First-principles data

[r2SCAN ΔSCF on r2SCAN+rVV10 geometries] α-cristobalite SiO2(101) with 4.9 single silanols per nm², N atom (in ClH2NOV; bonded to 2 H and V; donating an H bond to O) of the adsorbed product of the step O-VOCl2* + NH3 → O-VOCl(NH2)* + HCl (earlier: VOCl3 binds at O-H and loses Cl as HCl), coverage 0.61 per nm² (remark: its lab check passed, but had no case like this; the product may have lower forms): core-level N 1s binding energy (from the vacuum level of the adsorbate-free surface, calibrated to one measured line) = 404.17 eV
[r2SCAN ΔSCF on r2SCAN+rVV10 geometries] bare β-Si3N4(10-10), surface N atom (bonded to 2 Si, and to Zn of the adsorbate; level with the adsorbate-free surface's top heavy atom; one of 2 alike) beside reacted ZnEt2 (split into C2H5Zn (on N) and C2H5 (on Si)), coverage 0.76 per nm² (remark: its lab check passed, but had no case like this; other products may be lower): core-level N 1s binding energy (from the vacuum level of the adsorbate-free surface, calibrated to one measured line) = 401.87 eV, core-level N 1s binding-energy shift (relative to the substrate's own line) = -1.64 eV, initial-state part of the N 1s shift (relative to the substrate's own line) = -1.54 eV, final-state (screening) part of the N 1s shift (relative to the substrate's own line) = -0.10 eV